Simulation summary

Al₂CuSe₃Br [Cm, #8], lattice parameters set to CuAl₂Se₃I values by GGA-PBEsol (remark: doubtful) => static k value 8